Calculated properties

| compound | symmetry | functional | result |
|---|---|---|---|
| AgHg7Cd16Se16S8 | No. 1 | r2SCAN+rVV10 | K_0 56 GPa |
| Ag3BiSe3 | No. 162 | r2SCAN+rVV10 | enthalpy of formation -0.18 eV atom⁻¹ |
| CaMg2Sc2O6 | Cmcm | DFT (r2SCAN) | magnetization M 0.00 μ_B/atom |
| gadolinium scandate (GdScO3) | No. 62 | DFT (r2SCAN) | enthalpy of formation -3.81 eV atom⁻¹ |